DFT results

low quartz (SiO₂) by LDA (remark: doubtful: it includes the strain energy of another functional's geometry) → E − E(P1) -54.71 meV/atom
WO3 (space group P4/nmm) by PBE → E − E(P1) -37.22 meV/atom